First-principles data

Ag1 Fe2 Mo3 O12 in P-1 / r2SCAN+U / V/N: 14 A^3/atom
MnPt2Au in P4/mmm / r2SCAN / bulk modulus B0: 196 GPa
C2 Nb2 Zr1 in Immm / G0W0@r2SCAN / hot-electron lifetime at 2 eV (G0W0): 10.3 fs / hot-electron inelastic mean free path at 2 eV calculated with G0W0: 4.3 nm / hot-electron inelastic mean free path at 5 eV calculated with G0W0: 0.6 nm / G0W0 hole lifetime at 2 eV: 6.1 fs / hot-hole inelastic mean free path λh at 2 eV from one-shot GW: 2.1 nm
P2 Sr3 in I-42d / AMSET without the carriers' screening of phonons (r2SCAN's bands fitted to HSE06's, with spin-orbit coupling) / Fröhlich scattering fraction for electrons in the impurity-free crystal at 600 K: 95 % / n-type power factor anisotropy at 600 K (AMSET, best-axis peak over worst-axis value at the same doping): 2.8 / n-type PF_max at 600 K (AMSET, best axis): 2.2 μW/(cm K²) / electrical conductivity σ calculated with AMSET for 10¹⁹ cm⁻³ electron doping at 600 K: 20 S/cm / μe (n = 10¹⁹ cm⁻³, 600 K, AMSET): 13 cm²/(V s)
CaBi in P63/mmc / r2SCAN+rVV10 / crystallographic density Dx: 6.04 g/cm³ / E_compound − E_competing phases: 1 meV/atom / cohesive energy per atom: 3.32 eV/atom / N(EF): 0.25 per eV per atom
Al1 S3 Y1 in Ama2 / r2SCAN (remark: without LO-TO splitting) / top zone-centre optical mode: 478 cm⁻¹
ordered Mg0.25Hg0.25Cd0.5Se in I-42m, (110) surface plane / r2SCAN / surface energy: 0.4 J m-2
Cd2 Hg1 S1 Se2 in Cmc21 / AMSET without the carriers' screening of phonons (r2SCAN's bands fitted to HSE06's, with spin-orbit coupling) / ratio of POP to total scattering rate for holes in the pristine crystal at T = 600 K: 94 % / p-type power factor anisotropy at 600 K (AMSET, best-axis peak over worst-axis value at the same doping): 1.0 / p-type PF_max (AMSET, best axis, 600 K): 9.4 μW/(cm K²) / σ (p = 10¹⁹ cm⁻³, 600 K, AMSET): 11 S/cm / AMSET carrier mobility at a p-type doping level of 10¹⁹ cm⁻³ and T = 600 K: 7 cm²/(V s)